Simulation summary

r2SCAN run on TiC (Fm3̄m, no. 225), Y diffusion by exchange with a vacancy, on the Ti sublattice, in a pair with one Ti vacancy finished: net Bader charge of the Y atom in the transition state = 1.60 e, transition-state yttrium magnetic moment = 0 μ_B, relaxation volume ΔV_rel at the transition state = 14.1 Å^3, shortest Y-C interatomic distance at the saddle point = 2.27 Å, shortest Y-Ti interatomic distance at the saddle point = 2.79 Å
r2SCAN run on cubic Y2O3 (Ia-3), vacancy of O next to interstitial H, charge +1 (remark: the H fills the vacancy) finished: Bader charge of one Y atom 2.3 Å from the defect center = 2.16 e, q_Bader(Y) averaged over 3 atoms 2.4 Å from the defect center = 2.17 e, Bader charge of one O atom 2.8 Å from the defect center = -1.47 e, q_Bader(O) averaged over 3 atoms 2.9 Å from the defect center = -1.47 e, Bader charge of one O atom 3.1 Å from the defect center = -1.47 e, Bader charge of one O atom 3.4 Å from the defect center = -1.47 e
r2SCAN run on TiSi₂ (Cmcm, no. 63), Y atom occupying a Si lattice site (Y(Si)), lowest-energy inequivalent site finished: Bader charge on Y = 1.12 e, magnetic moment on the Y atom = 0 μ_B, defect relaxation volume = 19.2 Å^3, closest Y-Si contact = 2.74 Å, closest Y-Ti contact = 2.75 Å